Q: What does HSE06 give for In$_2$B$_4$As$_3$Bi$_3$ (space group P3m1, no. 156) (with the lattice vectors of In$_2$B$_4$As$_3$Sb$_3$)?
A: The calculated band gap is 0.00 eV.

Q: What does PET-MAD-S 1.6 (machine-learned potential) give for Be$_2$Zn$_2$TeSe$_3$ (space group Pm, no. 6) (-1% biaxial strain parallel to (100))?
A: The energy relative to the unstrained cell is 1.886 meV/atom and the mean in-plane stress, positive in tension is -1.447 GPa.

Task: estimate the r2SCAN+rVV10+SOC result for GaB4As4Sb (space group I-4).
Answer: volume 16.0 Å³/atom

Task: estimate the PBEsol result for TaW$_2$Mo$_5$ (space group I4/mmm, no. 139).
Answer: lowest optical phonon at the zone centre (negative if imaginary) 122.6 cm⁻¹

Q: What does HSE06 give for Ag2CuTaTe4 (space group P-42m)?
A: The formation energy is -0.37 eV/atom.

Q: What does r2SCAN give for Pb$_7$S$_5$Se$_2$ (space group R$\bar{3}$m, no. 166)?
A: The formation energy is -0.69 eV/atom.

Task: estimate the rev-vdW-DF2 result for CaPtAu$_2$ (space group P4/mmm, no. 123) (remark: without LO-TO splitting).
Answer: highest zone-center phonon frequency 244 cm-1

Q: What does HSE06 give for Ir$_2$CoNi (space group C2/m, no. 12) (-0.75% [100] uniaxial strain)?
A: The density of states within about 0.2 eV of the Fermi level is 0.402 states/eV per atom, the spin polarisation near the Fermi level is -23.93 %, the largest spin moment on one atom is 2.397 μB, the energy relative to the unstrained cell is 1.002 meV/atom and the uniaxial stress, positive in tension is -3.318 GPa.

Task: estimate the HSE06 result for BaSrNCl (space group R3m, no. 160).
Answer: calculated band gap 2.55 eV

Q: What does r2SCAN give for CsMgAuSe$_2$ (space group Cmme, no. 67) (with the lattice vectors of CsMgAuTe$_2$)?
A: The mean electronic relative permittivity is 4.048 and the long-wavelength refractive index (mean over directions) is 2.012.

Q: What does r2SCAN give for Hg6SeTe5 (space group P-4m2)?
A: The formation energy is -0.20 eV/atom.

Q: What does r2SCAN+D3(BJ) give for InSbSeTe$_2$ (space group C2/m, no. 12) (+3% [010] uniaxial strain)?
A: The lowest optical phonon at the zone centre (negative if imaginary) is 38.38 cm⁻¹.